First-principles data

[HSE12s] Sc5TiW2Zn4 (I4mm, No. 107): volume = 18.5 Å³ per atom
[PBE0] In4GaAs4Sb (I-4m2, No. 119), ε_biax = -0.75% in the (001) plane: theoretical band gap E_g = 0.77 eV